Computed values

[r²SCAN with HSE06 band edges] Sc3Si5/Cd2SeTe(001) interface (remark: this method failed a lab check: a barrier's change between two contacts on one III–V crystal; this method failed a lab check: a barrier's change between two nitrides or other such compounds on Si or Ge): E_c − E_F at the interface = -0.26 eV, E_F − E_v at the interface = 1.35 eV
[DFT (r2SCAN)] Ag/c-BN(110) interface: interfacial energy γ = 3.78 J/m²